Computed values

Cu3TiCl2F6 in C2/m by r2SCAN+U → saturation magnetization 0.060 T, spin polarization at E$_F$ -100 %
Fe$_2$Ni$_8$Sn in No. 12 by r2SCAN → saturation magnetization 0.95 T, spin polarization at E$_F$ -51 %
TlHgRuCl$_6$ in No. 5 by r2SCAN+rVV10 → saturation magnetization 0.049 T
ZnCr2O(PO4)2 in Pnma by r2SCAN+U → saturation magnetization 0.45 T
FePd$_{12}$Cu$_3$ in No. 123 by r2SCAN → saturation magnetization 0.29 T, spin polarization at E$_F$ -27 %
CaMnPdAs$_2$ in No. 119 by r2SCAN → saturation magnetization 0.48 T, spin polarization at E$_F$ -28 %
monoclinic UCl3F in C2/m, #12 by r2SCAN+rVV10 → saturation magnetization 0.20 T
CaAgNiF6 in C2/c by r2SCAN+U → saturation magnetization 0.095 T
Co$_5$FeO$_{12}$ in No. 12 by r2SCAN+U+rVV10 → saturation magnetization 0.20 T
UNiC2 in P4/nmm by r2SCAN → saturation magnetization 0.47 T, spin polarization at E$_F$ 38 %
V3O(PO4)3 in P21/m by r2SCAN+U → saturation magnetization 0.20 T
Y$_{10}$Ga$_3$Sb$_3$ in No. 189 by r2SCAN → saturation magnetization 0.027 T, spin polarization at E$_F$ -16 %